First-principles data

compound  symmetry  system  theory  remark  result
amorphous multicomponent oxide with In, Ga and Zn cations in a mole ratio of 1:1:2  -  O atom (bonded to 1 In, 1 Ga and 2 Zn; 3.87 Å from the defect) at interstitial H (charge -1; as H on metal; nearest metals Zn at 1.7 Å, In at 1.9 Å, Zn at 2.7 Å, Ga at 2.9 Å and Zn at 3.4 Å)  LAK on r2SCAN geometries  such values missed their lab check; a learned potential made the glass; usually not the lowest form at this charge; includes a lasting rearrangement of the glass  ¹⁷O C_Q -2.49 MHz
NH$_{2}$/NH-terminated amorphous Si$_{3}$N$_{4}$ (4.3 NH$_{2}$/nm², 4.3 NH/nm²)  -  tetrakis(ethylmethylamido)hafnium adsorbed, surface cell area 2.33 nm²  ωB97M-V//r2SCAN+rVV10  not checked against measurements; one patch of a glass that a learned potential made; the slab has a lower form  adsorption energy for molecular (undissociated) adsorption, negative if favorable -1.38 eV
titanium aluminide  P4/mmm  P hopping between interstitial positions, highest saddle point for 3D diffusion, P coordinated by 3 Al and 3 Ti, host Al displaced from lattice sites  r2SCAN meta-GGA  run without spin, though r2SCAN would give the crystal moments  energy ħω of the lower of the two P modes transverse to the diffusion path (frozen lattice) 34 meV; vibrational quantum of P for the higher of two modes orthogonal to the reaction coordinate (rigid host) 68 meV
half-monolayer (2×1) phase of O in triply coordinated sites on Mo(110)  -  C atom (bonded to 3 H and N; one of 2 alike) of intact adsorbed 1,3-dimethylimidazol-2-ylidene, adsorption density 0.89 nm⁻²  r2SCAN+rVV10  -  carbon–hydrogen bond length 1.09 Å; carbon–nitrogen bond length 1.45 Å; height along the surface normal, measured from the adsorbate-free slab's topmost heavy atom 1.9 Å
the Σ51 (551)[1-10] symmetric tilt grain boundary in fcc Ag  -  -  RPBE  not checked against measurements  interfacial work of separation 0.95 J m-2
decomposition step of surface-bound cyclic CH$_{2}$CH$_{2}$CH$_{2}$CH$_{2}$CH$_{2}$CH$_{2}$ to cyclic CH$_{2}$CH$_{2}$CH$_{2}$CH$_{2}$CH$_{2}$CH plus adsorbed H on Ru(10-15)  -  -  optB88-vdW//rev-vdW-DF2  the same calculation in rev-vdW-DF2 missed its lab check  E$_{a}$ from the adsorbed reactant 0.47 eV; transition-state energy relative to the gas-phase reactant -0.42 eV
(Al,Ti):HfO$_{2}$, tetragonal P42/nmc, 12.5% Al plus 6.25% Ti cation-site substitution with compensating vacancies on 3.12% of O sites  -  fully relaxed Hf$_{26}$Al$_{4}$Ti$_{2}$O$_{62}$ supercell, one special quasi-random structure  HSE06 on r2SCAN+rVV10 geometries  not checked against measurements; the polar phase is strongly distorted; the tetragonal cell is distorted, and is tetragonal only on average  HOMO energy relative to the polar Pca2_1 phase, anion-aligned -0.14 eV; conduction-band-minimum shift from the polar Pca21 phase's value, anion-aligned 0.09 eV
Al$_{2}$Sc  Fd-3m  Al$_{i}$ center, aluminum split-interstitial pair centered on an aluminum lattice site, approx. ⟨01-1⟩-oriented  RPBE + dilute-defect thermodynamics  not checked against measurements  effective formation energy at 300 °C in the stoichiometric crystal 3.66 eV; effective formation energy at 300 °C with 0.2 at.% excess Al 3.20 eV; effective formation energy at 300 °C with 0.2 at.% excess Sc 4.12 eV
WC  P-6m2  free-standing 1.75 nm thick (11-20) film, 12 atomic layers, 300 K, current along [0001]  PBEsol on rescaled r2SCAN geometries  not checked against measurements; functionals differ widely on its moments  conductance per unit width in the ballistic limit (Fermi energy shifted by -0.2 eV) 6.99 G₀/nm; conductance per unit width in the ballistic limit (Fermi energy shifted by -0.1 eV) 7.30 G₀/nm; conductance per unit width in the ballistic limit (Fermi energy shifted by +0.1 eV) 10.6 G₀/nm; conductance per unit width in the ballistic limit (Fermi energy shifted by +0.2 eV) 10.6 G₀/nm
pristine Al–O bond near the a-Al$_{2}$O$_{3}$/bixbyite In$_{2}$O$_{3}$(001) interface  -  2.8 Å into the amorphous Al2O3 from interface 1, total charge 0, reaction: Al-O + H2 → Al-H + H-O  r2SCAN+rVV10 + transition-state theory with a kT/h prefactor  one path at one site in one model; the bonds that change differ from those named; not checked against measurements  base-10 logarithm of the zero-point-corrected forward rate in s⁻¹ at 125 °C 3.4; base-10 logarithm of the zero-point-corrected forward rate in s⁻¹ at 400 °C 7.5; log10 k$_{r}$ (s⁻¹, ZPE-corrected, T = 125 °C) 7.0; log10 k$_{r}$ (s⁻¹, ZPE-corrected, T = 400 °C) 9.6
amorphous multicomponent oxide with In, Ga and Zn cations in a mole ratio of 5:1:6  -  O atom (bonded to 1 In, 1 Ga and 1 Zn; 3.28 Å from the defect) at an O vacancy holding one H (charge +1; as H on metal; the missing O was bonded to 2 In and 2 Zn; nearest metals Zn at 2.0 Å, In at 2.2 Å, Zn at 2.2 Å, In at 2.3 Å and Ga at 3.7 Å)  HSE06 on r2SCAN geometries  such values missed their lab check; a learned potential made the glass  ¹⁷O C_Q 6.41 MHz
amorphous InGaZnO4 of low density (4.75 g/cm³)  -  Ga atom (bonded to 4 O; 3.84 Å from the defect) at an O vacancy (charge 0; the missing O was bonded to 1 In and 2 Ga; nearest metals In at 1.6 Å, Ga at 1.6 Å, Ga at 2.5 Å, Ga at 3.3 Å and Ga at 3.6 Å)  HSE06 on r2SCAN geometries  such values missed their lab check; a learned potential made the glass; includes a lasting rearrangement of the glass  ⁷¹Ga quadrupole coupling C_Q (eQV_zz/h) -19.6 MHz
c-indium oxide  -  Co$_{In}$ center, net charge +1, electron spin 1/2, host In site with 6 bonds to O averaging 2.18 Å, symmetry close to S$_{6}$  HSE06 hybrid DFT  -  total spin population on the Co atoms 1.33 electrons; total spin population on the In atoms 0.02 electrons; total spin population on the O atoms -0.35 electrons
amorphous multicomponent oxide with In, Ga and Zn cations in a mole ratio of 3:1:2  -  Ga atom (bonded to 4 O; 3.82 Å from the defect) at an O vacancy (charge 0; the missing O was bonded to 3 In; nearest metals In at 1.3 Å, In at 1.9 Å, In at 2.6 Å, In at 3.6 Å and Zn at 3.8 Å)  r2SCAN meta-GGA  not checked against measurements; a learned potential made the glass; with the core hole its sign may differ  Ga 1s binding energy shift in the initial-state approximation, relative to the Ga mean in the pristine film -0.34 eV; initial-state ΔBE(Ga 1s) vs. the same atom without the defect -0.09 eV
amorphous In-Zn mixed oxide with a molar In-to-Zn ratio of 1:3  -  O atom (bonded to 1 In and 3 Zn; 2.91 Å from the defect) at interstitial H (charge -1; as H on metal; nearest metals Zn at 1.7 Å, Zn at 1.7 Å, Zn at 2.6 Å, Zn at 2.6 Å and Zn at 2.7 Å)  HSE06 on r2SCAN geometries  such values missed their lab check; a learned potential made the glass; usually not the lowest form at this charge  ¹⁷O C_Q -3.11 MHz
an isolated pair of neutral Na and As atoms  -  lowest electronic state found, spin-unrestricted  scalar-relativistic r2SCAN  -  N$_{α}$ − N$_{β}$ at R = 1.2 Å 0.00; N$_{α}$ − N$_{β}$ at R = 1.3 Å 0.00; N$_{α}$ − N$_{β}$ at R = 1.4 Å 0.00; N$_{α}$ − N$_{β}$ at R = 1.5 Å 0.00; N$_{α}$ − N$_{β}$ at R = 1.6 Å 2; N$_{α}$ − N$_{β}$ at R = 1.8 Å 2
two-atom system of uncharged S and Sc in free space  -  state: lowest found, energy reference: free atoms  scalar-relativistic LDA  not checked against measurements  potential energy of interaction with the atoms 1 Å apart 71.36 eV; potential energy of interaction with the atoms 1.1 Å apart 44.21 eV; potential energy of interaction with the atoms 1.2 Å apart 28.08 eV; potential energy of interaction with the atoms 1.3 Å apart 17.12 eV; potential energy of interaction with the atoms 1.4 Å apart 9.378 eV; potential energy of interaction with the atoms 1.5 Å apart 3.639 eV
aluminum arsenide  -  H$_{i}$ center  HSE06 hybrid DFT  -  (-/+) defect level above the top of the valence band 1.03 eV; (-/+) defect level below the bottom of the conduction band 1.06 eV
4H-silicon carbide  P6$_{3}$mc  Mg$_{Si}$–H$_{i}$ pair, 4H polytype, charge 0, C1 but nearly Cs symmetry, local vibrational mode: the 2nd highest of 3, a bend or wag of H across its bond to C  r2SCAN meta-GGA  a nearby empty level may soften the modes too much  wave number within the harmonic approximation 1182 1/cm; harmonic wavenumber for a supercell of 96 lattice sites with single-k-point sampling 1231 1/cm; harmonic wavenumber for ¹²C → ¹³C isotopic substitution at a site 1.08 Å from the H atom of the defect 1175 1/cm
splitting of the Ge-Ge bond by NH$_{3}$ under aqueous conditions in the GeH$_{2}$(GeH$_{3}$)-GeH$_{3}$ cluster representing germanium  -  3 extra explicit H2O, [etchant] = 1 M, direct route, no adduct  LC-ωPBE-D3(BJ)/SMD//B3LYP-D4  this method missed its lab check  relative Gibbs energy of the pre-reactive complex (25 °C, separated reactants as zero) 24.9 kJ mol⁻¹; Gibbs energy of the first intermediate relative to the separated reactants (with the bond broken and a new group on the center, 25 °C) 148.8 kJ/mol; G(INT2) − G(separated reactants) at 25 °C (bond broken, new group on the center) 150.3 kJ mol⁻¹; Gibbs free energy of TS3 (H transfer) relative to the separated reactants at 25 °C 162.4 kJ mol⁻¹; Gibbs free energy of the product complex relative to the separated reactants at 25 °C 55.7 kJ mol⁻¹
magnesium oxide  -  Sb$_{Mg}$ center, charge state +1, free-carrier scattering neglected, defect concentration 1 × 10²⁰ cm⁻³  r2SCAN + T-matrix and Boltzmann transport  this method missed its lab check on dopants that give free carriers; the defect's scattering is probably a little low  κ$_{ph}$ at T = 200 K 50.1 W/m·K; κ$_{ph}$ at T = 400 K 28.3 W/m·K; κ$_{ph}$ at T = 600 K 19.3 W/m·K
gas-phase reaction Si(CH3)3(N(CH3)2) → Si(CH2)(CH3)(N(CH3)2) + CH4  -  -  PBE0-D3(BJ)  -  imaginary frequency of the transition state (magnitude) 1308 1/cm; length of the breaking C-H bond in the transition state 1.672 Å; length of the breaking Si-C bond in the transition state 2.234 Å; C···H distance in the TS geometry (bond making) 1.334 Å
Al(CH$_{2}$CHCH$_{2}$)(C$_{2}$H$_{5}$)$_{2}$* dissociation into Al(CH$_{2}$CHCH$_{2}$)(C$_{2}$H$_{5}$)* and C$_{2}$H$_{5}$* on the Al/Ir-terminated IrAl(110) surface  -  -  harmonic transition-state theory on optB88-vdW//rev-vdW-DF2  the same calculation in rev-vdW-DF2 missed its lab check on barriers  lg(k$_{fwd}$/s⁻¹) at 200 °C 12.4; lg(k$_{fwd}$/s⁻¹) at 300 °C 12.5; lg(k$_{fwd}$/s⁻¹) at 400 °C 12.5; log10 of the backward rate constant in site⁻¹ s⁻¹ at 300 °C and unit coverages 8.6; log10 of the probability of reaction per surface impingement from the gas at 300 °C 0.0
ordered In$_{0.75}$Al$_{0.25}$As  P-43m  Na$_{In}$ center, chemically ordered alloy  DD-RSH-CAM  -  nearest-neighbor Na-Al distance (charge state +2) 2.77 Å; displacement of Na from the lattice site in charge state +2 2.61 Å; nearest-neighbor Na-As distance (charge state 0) 2.74 Å; displacement of Na from the lattice site in charge state 0 0.38 Å